Computed values

Crystal & Space group & System & Method & Remark & Result \\
\hline
NiAs-type niobium(II) sulfide & - & - & mBEEF & - & density of states within about 0.2 eV of the Fermi energy 0.646 states/eV per atom; average v$_{F}$ 5.717 10⁵ m/s \\
tetragonal TaNiAl$_{2}$ & No. 123 & (110) surface, 6.0 Å thick & HSE03+SOC & - & density of states within about 0.2 eV of the Fermi energy 0.526 states/eV per atom \\
tetragonal CrPd$_{5}$Te & No. 123 & - & MGGAC & not the ground state & density of states within about 0.4 eV of the Fermi energy 0.682 states/eV per atom; spin polarisation near the Fermi level 55.90 %; largest atomic spin magnetic moment 3.696 μB \\
tetragonal V$_{4}$Al$_{5}$ & No. 139 & (001) surface, 3.5 Å thick & PBEsol & - & density of states within about 0.2 eV of the Fermi energy 1.184 states/eV per atom \\
triclinic ordered Hf$_{0.5}$Zr$_{0.5}$I$_{1.5}$Br$_{0.5}$Cl & No. 1 & - & r²SCAN+D3(BJ) & - & ΔH$_{f}$ -1.64 eV per atom \\
orthorhombic Ba$_{2}$CuZn & No. 38 & (110) surface, 9.8 Å thick & HSE06 & - & calculated band-gap energy 0.00 eV \\
orthorhombic Mg$_{2}$Pt$_{3}$Al & No. 65 & (010) surface, 18.5 Å thick & PBEsol & - & density of states within about 0.2 eV of the Fermi energy 0.326 states/eV per atom \\
monoclinic MgH$_{4}$O$_{2}$I$_{2}$ & No. 12 & Se atom occupying an I lattice site, sublattice concentration 1/6 & PBEsol & - & total magnetic moment per cell 1 μB; largest atomic spin magnetic moment 0.554 μB \\
monoclinic ordered Rb$_{0.5}$K$_{1.5}$AuSb & No. 6 & - & LDA & - & calculated maximum gap around the Fermi energy 0.850 eV; calculated energy separation between the highest filled and lowest empty states 0.850 eV \\
orthorhombic ScHfIr$_{2}$ & No. 65 & - & HSE06 & - & calculated band-gap energy 0.00 eV \\
rhombohedral Mo$_{4}$Cr$_{9}$ & No. 166 & - & r²SCAN+rVV10 & - & density of states within about 0.4 eV of the Fermi energy 1.092 states/eV per atom \\
rhombohedral SnGe$_{5}$Si$_{8}$ & No. 160 & - & r²SCAN & - & unit-cell parameter a 3.953 Å; c-axis lattice parameter 68.08 Å \\
orthorhombic TaMo$_{2}$Si$_{6}$ & No. 21 & - & r²SCAN & - & density of states within about 0.4 eV of the Fermi energy 0.256 states/eV per atom \\
La3Pt2NiSn3 & - & (10-10) film, about 13 Å thick (on the ordered crystal's own axes), with Y for the outermost La & r²SCAN & - & density of states within about 0.2 eV of the Fermi energy 0.494 states/eV per atom \\
monoclinic PtAgO$_{2}$ & No. 12 & (110) surface, 8.8 Å thick & r²SCAN & - & surface energy 1.86 J/m^2 \\
monoclinic ScBiO$_{3}$ & No. 14 & (010) surface, 11.1 Å thick & r²SCAN & - & CBM depth below vacuum 3.30 eV \\